Simulation summary

r²SCAN+rVV10 run on Si2N2O in non-crystalline form, one Ne atom, at one cell's bottleneck, in a ring of 7 Si, 6 N and 1 O atoms, centred 1.86 Å from the nearest atom of the undisturbed glass, closest contact Ne to O 2.14 Å (remark: not checked against measurements; a learned potential made the glass) finished: barrier to permeation (highest point of the easiest path through the glass, relative to the free gas) = 1.74 eV, barrier to diffusion (highest point of the easiest path through the glass, relative to the lowest site) = 1.68 eV, zero-point correction to the barrier to permeation = 0.04 eV
r²SCAN+rVV10 run on organosilicate glass (SiCOH) in porous form (methyl:Si = 2:3, cell formula Si27C18O45H54), one NH3 molecule, at one cell's bottleneck, centred 1.75 Å from the nearest atom of the undisturbed glass, closest contact H to H 2.25 Å (remark: not checked against measurements; the glass is a bond-switching model; one of the path's saddles is unconfirmed, so the barrier may be too low) finished: barrier to permeation (highest point of the easiest path through the glass, relative to the free gas) = -0.16 eV, barrier to diffusion (highest point of the easiest path through the glass, relative to the lowest site) = 0.19 eV, zero-point correction to the barrier to permeation = 0.04 eV
rev-vdW-DF2 on r²SCAN+rVV10 geometries run on SiO2 in non-crystalline form, one CO molecule, at one cell's bottleneck, in a ring of 8 Si and 8 O atoms, centred 2.08 Å from the nearest atom of the undisturbed glass, closest contact O to O 2.57 Å (remark: not checked against measurements; a learned potential made the glass) finished: barrier to permeation (highest point of the easiest path through the glass, relative to the free gas) = 1.00 eV, barrier to diffusion (highest point of the easiest path through the glass, relative to the lowest site) = 1.32 eV
rev-vdW-DF2 on r²SCAN+rVV10 geometries run on a-SiN:H with 20 at.% H (Si44N62H26 model), one triplet O2 molecule, at one cell's bottleneck, in a ring of 7 Si and 7 N atoms, centred 1.27 Å from the nearest atom of the undisturbed glass, closest contact O to H 1.76 Å (remark: not checked against measurements; the glass is a bond-switching model; the search can miss sites where the gas takes an electron or reacts; for the intact gas, which may also react with the glass; the gas is partly an ion, which semilocal DFT favours; some of the gas's spin passes to the glass) finished: barrier to permeation (highest point of the easiest path through the glass, relative to the free gas) = 3.80 eV, barrier to diffusion (highest point of the easiest path through the glass, relative to the lowest site) = 3.62 eV
r²SCAN+rVV10 run on a-C:H with 36 at.% H (modeled as C96H54), one NO molecule, at one cell's bottleneck, centred 1.56 Å from the nearest atom of the undisturbed glass, closest contact N to H 1.91 Å (remark: not checked against measurements; the glass is a bond-switching model; the search can miss sites where the gas takes an electron or reacts; the gas reacts beyond the saddle) finished: barrier to permeation (highest point of the easiest path through the glass, relative to the free gas) = 1.21 eV, barrier to diffusion (highest point of the easiest path through the glass, relative to the lowest site) = 1.34 eV, zero-point correction to the barrier to permeation = 0.05 eV
r²SCAN on r²SCAN+rVV10 geometries run on fluorosilicate glass (SiOF) with 7% F (modelled as Si36F8O68), one NH3 molecule, at one cell's bottleneck, centred 2.26 Å from the nearest atom of the undisturbed glass, closest contact H to O 2.19 Å (remark: not checked against measurements; the glass is a bond-switching model; a lower path may be missing) finished: barrier to permeation (highest point of the easiest path through the glass, relative to the free gas) = 0.43 eV, barrier to diffusion (highest point of the easiest path through the glass, relative to the lowest site) = 0.72 eV
r²SCAN on r²SCAN+rVV10 geometries run on amorphous SiO2 with one OH group to six Si (modelled as Si36O75H6), one H2O molecule, at one cell's bottleneck, centred 2.34 Å from the nearest atom of the undisturbed glass, closest contact H to O 2.34 Å (remark: not checked against measurements; the glass is a bond-switching model; a lower path may be missing) finished: barrier to permeation (highest point of the easiest path through the glass, relative to the free gas) = -0.06 eV, barrier to diffusion (highest point of the easiest path through the glass, relative to the lowest site) = 0.56 eV
PBE0-D3(BJ) on r²SCAN+rVV10 geometries run on amorphous Al2SiO5, one triplet O2 molecule, at one cell's bottleneck, in a ring of 3 Al, 4 Si and 7 O atoms, centred 1.56 Å from the nearest atom of the undisturbed glass, closest contact O to O 2.28 Å (remark: not checked against measurements; a learned potential made the glass; bonds of the glass change; the search can miss sites where the gas takes an electron or reacts) finished: barrier to permeation (highest point of the easiest path through the glass, relative to the free gas) = 2.60 eV
r²SCAN+rVV10 run on organosilicate glass (SiCOH) with one methyl group to each Si (modelled as Si22C22O33H66), one H2 molecule, at one cell's bottleneck, centred 1.74 Å from the nearest atom of the undisturbed glass, closest contact H to H 2.20 Å (remark: not checked against measurements; the glass is a bond-switching model) finished: barrier to permeation (highest point of the easiest path through the glass, relative to the free gas) = 0.07 eV, barrier to diffusion (highest point of the easiest path through the glass, relative to the lowest site) = 0.16 eV, zero-point correction to the barrier to permeation = 0.05 eV
r²SCAN on r²SCAN+rVV10 geometries run on AlN in non-crystalline form, one H2 molecule, at one cell's bottleneck, in a ring of 3 Al and 3 N atoms, centred 1.78 Å from the nearest atom of the undisturbed glass, closest contact H to Al 1.76 Å (remark: not checked against measurements; a learned potential made the glass; for the intact gas, which may also react with the glass) finished: barrier to permeation (highest point of the easiest path through the glass, relative to the free gas) = 3.98 eV, barrier to diffusion (highest point of the easiest path through the glass, relative to the lowest site) = 3.73 eV
rev-vdW-DF2 on r²SCAN+rVV10 geometries run on B- and P-doped silica glass with B:P:Si = 3:2:14 (simulated as Si28B6P4O75), one CO2 molecule, at one cell's bottleneck, in a ring of 5 Si, 3 B, 1 P and 9 O atoms, centred 1.69 Å from the nearest atom of the undisturbed glass, closest contact C to O 2.37 Å (remark: not checked against measurements; the glass is a bond-switching model) finished: barrier to permeation (highest point of the easiest path through the glass, relative to the free gas) = 1.48 eV, barrier to diffusion (highest point of the easiest path through the glass, relative to the lowest site) = 1.86 eV
rev-vdW-DF2 on r²SCAN+rVV10 geometries run on ZrO2 in non-crystalline form, one He atom (remark: not checked against measurements; a learned potential made the glass) finished: barrier to permeation (highest point of the easiest path through the glass, relative to the free gas, median over 5 cells) = 1.87 eV, barrier to diffusion (highest point of the easiest path through the glass, relative to the lowest site, median over 5 cells) = 1.65 eV
r²SCAN+rVV10 run on amorphous hydrogenated silicon carbonitride (a-SiCN:H) containing 39 at.% hydrogen (Si36N22C28H54 model), one HCl molecule (remark: not checked against measurements; the glass is a bond-switching model; for the intact gas, which may also react with the glass; in some cells what the saddle joins is unconfirmed, or the top is approximate, as no saddle converged, or the gas reacts beyond the saddle, or one of the path's saddles is unconfirmed, so the barrier may be too low) finished: barrier to permeation (highest point of the easiest path through the glass, relative to the free gas, median over 5 cells) = 0.66 eV, barrier to permeation with zero-point energy (highest point of the easiest path through the glass, relative to the free gas, median over 5 cells) = 0.72 eV, barrier to diffusion (highest point of the easiest path through the glass, relative to the lowest site, median over 5 cells) = 1.04 eV, barrier to diffusion with zero-point energy (highest point of the easiest path through the glass, relative to the lowest site, median over 5 cells) = 1.03 eV
rev-vdW-DF2 on r²SCAN+rVV10 geometries run on amorphous H12Si108 (a-Si:H, 10 at.% H), one HCl molecule, at one cell's bottleneck, in a ring of 11 Si atoms, centred 1.25 Å from the nearest atom of the undisturbed glass, closest contact H to H 1.99 Å (remark: not checked against measurements; a learned potential made the glass; for the intact gas, which may also react with the glass) finished: barrier to permeation (highest point of the easiest path through the glass, relative to the free gas) = 2.69 eV, barrier to diffusion (highest point of the easiest path through the glass, relative to the lowest site) = 2.46 eV
rev-vdW-DF2 on r²SCAN+rVV10 geometries run on Al3O3N in non-crystalline form, one He atom, at one cell's bottleneck, in a ring of 5 Al, 1 N and 4 O atoms, centred 1.67 Å from the nearest atom of the undisturbed glass, closest contact He to O 1.93 Å (remark: not checked against measurements; a learned potential made the glass) finished: barrier to permeation (highest point of the easiest path through the glass, relative to the free gas) = 1.98 eV, barrier to diffusion (highest point of the easiest path through the glass, relative to the lowest site) = 1.58 eV
r²SCAN on r²SCAN+rVV10 geometries run on phosphosilicate glass with one P to eight Si (modelled as Si32P4O74), one Xe atom, at one cell's bottleneck, in a ring of 9 Si, 1 P and 10 O atoms, centred 2.3 Å from the nearest atom of the undisturbed glass, closest contact Xe to O 2.79 Å (remark: not checked against measurements; the glass is a bond-switching model) finished: barrier to permeation (highest point of the easiest path through the glass, relative to the free gas) = 2.78 eV, barrier to diffusion (highest point of the easiest path through the glass, relative to the lowest site) = 2.69 eV
r²SCAN+rVV10 run on Si3N4 in non-crystalline form, one Ne atom, at one cell's bottleneck, in a ring of 5 Si and 5 N atoms, centred 1.28 Å from the nearest atom of the undisturbed glass, closest contact Ne to Si 2.08 Å (remark: not checked against measurements; a learned potential made the glass; bonds of the glass change) finished: barrier to permeation (highest point of the easiest path through the glass, relative to the free gas) = 4.47 eV, barrier to diffusion (highest point of the easiest path through the glass, relative to the lowest site) = 4.40 eV, zero-point correction to the barrier to permeation = 0.05 eV
rev-vdW-DF2 on r²SCAN+rVV10 geometries run on amorphous silicon oxycarbide with 9% C and no H (modelled as Si42C10O64), one N2 molecule, at one cell's bottleneck, in a ring of 12 Si, 1 C and 11 O atoms, centred 2.82 Å from the nearest atom of the undisturbed glass, closest contact N to O 2.90 Å (remark: not checked against measurements; the glass is a bond-switching model; for the intact gas, which may also react with the glass; the top is approximate, as no saddle converged) finished: barrier to permeation (highest point of the easiest path through the glass, relative to the free gas) = -0.04 eV, barrier to diffusion (highest point of the easiest path through the glass, relative to the lowest site) = 0.24 eV
r²SCAN+rVV10 run on organosilicate glass (SiCOH) with CH2 as a quarter of its bridges (modelled as Si32C16O48H32), one NH3 molecule, at one cell's bottleneck, centred 0.84 Å from the nearest atom of the undisturbed glass, closest contact H to H 1.97 Å (remark: not checked against measurements; the glass is a bond-switching model; what the saddle joins is unconfirmed; a lower path may be missing; the top is approximate, as no saddle converged) finished: barrier to permeation (highest point of the easiest path through the glass, relative to the free gas) = 0.73 eV, barrier to diffusion (highest point of the easiest path through the glass, relative to the lowest site) = 1.25 eV, zero-point correction to the barrier to permeation = 0.09 eV
rev-vdW-DF2 on r²SCAN+rVV10 geometries run on SiOCN glass (H atomic fraction 11%, model stoichiometry Si40O40N18C10H14), one CO molecule, at one cell's bottleneck, in a ring of 8 Si, 1 C, 2 N and 5 O atoms, centred 2.18 Å from the nearest atom of the undisturbed glass, closest contact C to H 2.36 Å (remark: not checked against measurements; the glass is a bond-switching model; for the intact gas, which may also react with the glass) finished: barrier to permeation (highest point of the easiest path through the glass, relative to the free gas) = 0.31 eV, barrier to diffusion (highest point of the easiest path through the glass, relative to the lowest site) = 0.60 eV
r²SCAN on r²SCAN+rVV10 geometries run on amorphous Nb2O5, one H2 molecule, at one cell's bottleneck, in a ring of 5 Nb and 5 O atoms, centred 2.12 Å from the nearest atom of the undisturbed glass, closest contact H to O 2.22 Å (remark: not checked against measurements; a learned potential made the glass) finished: barrier to permeation (highest point of the easiest path through the glass, relative to the free gas) = 0.62 eV, barrier to diffusion (highest point of the easiest path through the glass, relative to the lowest site) = 0.68 eV
r²SCAN+rVV10 run on low-k organosilicate glass (SiCOH) with a 1:3 CH3:Si ratio (Si30C10O55H30 supercell), one H2 molecule (remark: not checked against measurements; the glass is a bond-switching model; in some cells the gas only turns or shifts at the saddle, or the top is approximate, as no saddle converged) finished: barrier to permeation (highest point of the easiest path through the glass, relative to the free gas, median over 5 cells) = 0.15 eV, barrier to permeation with zero-point energy (highest point of the easiest path through the glass, relative to the free gas, median over 5 cells) = 0.24 eV, barrier to diffusion (highest point of the easiest path through the glass, relative to the lowest site, median over 5 cells) = 0.26 eV, barrier to diffusion with zero-point energy (highest point of the easiest path through the glass, relative to the lowest site, median over 5 cells) = 0.30 eV
PBE0-D3(BJ) on r²SCAN+rVV10 geometries run on HfAl2O5 in non-crystalline form, one He atom, at one cell's bottleneck, in a ring of 4 Al and 4 O atoms, centred 1.26 Å from the nearest atom of the undisturbed glass, closest contact He to Al 1.84 Å (remark: not checked against measurements; a learned potential made the glass; bonds of the glass change) finished: barrier to permeation (highest point of the easiest path through the glass, relative to the free gas) = 2.02 eV, barrier to diffusion (highest point of the easiest path through the glass, relative to the lowest site) = 1.74 eV
r²SCAN+rVV10 run on amorphous HfSiO4, one Ne atom (remark: not checked against measurements; a learned potential made the glass; in some cells the top is approximate, as no saddle converged) finished: barrier to permeation (highest point of the easiest path through the glass, relative to the free gas, median over 5 cells) = 0.75 eV, barrier to permeation with zero-point energy (highest point of the easiest path through the glass, relative to the free gas, median over 5 cells) = 0.78 eV, barrier to diffusion (highest point of the easiest path through the glass, relative to the lowest site, median over 5 cells) = 0.90 eV, barrier to diffusion with zero-point energy (highest point of the easiest path through the glass, relative to the lowest site, median over 5 cells) = 0.91 eV
r²SCAN on r²SCAN+rVV10 geometries run on Si4O5N2 in non-crystalline form, one CO2 molecule, at one cell's bottleneck, in a ring of 6 Si, 3 N and 3 O atoms, centred 1.77 Å from the nearest atom of the undisturbed glass, closest contact C to O 2.40 Å (remark: not checked against measurements; a learned potential made the glass; for the intact gas, which may also react with the glass) finished: barrier to permeation (highest point of the easiest path through the glass, relative to the free gas) = 1.71 eV, barrier to diffusion (highest point of the easiest path through the glass, relative to the lowest site) = 1.86 eV
r²SCAN on r²SCAN+rVV10 geometries run on hydrogenated amorphous silicon carbonitride (SiCN:H) with 21% H (modelled as Si46N32C26H28), one H2 molecule, at one cell's bottleneck, in a ring of 6 Si, 4 C and 2 N atoms, centred 1.34 Å from the nearest atom of the undisturbed glass, closest contact H to H 1.66 Å (remark: not checked against measurements; the glass is a bond-switching model; for the intact gas, which may also react with the glass) finished: barrier to permeation (highest point of the easiest path through the glass, relative to the free gas) = 1.77 eV, barrier to diffusion (highest point of the easiest path through the glass, relative to the lowest site) = 1.83 eV
PBE0-D3(BJ) on r²SCAN+rVV10 geometries run on amorphous hydrogenated silicon carbide (a-SiC:H) containing 42 at.% hydrogen (Si40C44H60 model), one Ne atom, at one cell's bottleneck, in a ring of 9 Si and 9 C atoms, centred 1.67 Å from the nearest atom of the undisturbed glass, closest contact Ne to H 2.05 Å (remark: not checked against measurements; the glass is a bond-switching model) finished: barrier to permeation (highest point of the easiest path through the glass, relative to the free gas) = 0.94 eV, barrier to diffusion (highest point of the easiest path through the glass, relative to the lowest site) = 1.04 eV
r²SCAN on r²SCAN+rVV10 geometries run on TiO2 in non-crystalline form, one Ar atom (remark: not checked against measurements; a learned potential made the glass; in some cells the gas only turns or shifts at the saddle, or the barrier is only a lower bound for its path, or a lower path may be missing, or what the saddle joins is unconfirmed, or the top is approximate, as no saddle converged) finished: barrier to permeation (highest point of the easiest path through the glass, relative to the free gas, median over 5 cells) = 4.34 eV, barrier to diffusion (highest point of the easiest path through the glass, relative to the lowest site, median over 5 cells) = 3.25 eV
PBE0-D3(BJ) on r²SCAN+rVV10 geometries run on amorphous BN with sp² bonding, one Kr atom (remark: not checked against measurements; the glass is a bond-switching model) finished: barrier to permeation (highest point of the easiest path through the glass, relative to the free gas, median over 5 cells) = 4.63 eV, barrier to diffusion (highest point of the easiest path through the glass, relative to the lowest site, median over 5 cells) = 4.83 eV